Simulation summary

Compound & System & Method & Remark & q for E$_{VBM}$ ≤ E$_F$ ≤ E$_{CBM}$ in a-InGaZn$_4$O$_7$ [e] \\
\hline
Hf on Zn's site near the interface of amorphous HfO2 on amorphous InGaZn4O7 & 7.0 Å into the amorphous InGaZn4O7 from interface 1, at a site bonded to 4 O & TASK & one site in one model; shallow levels aren't counted & 2 \\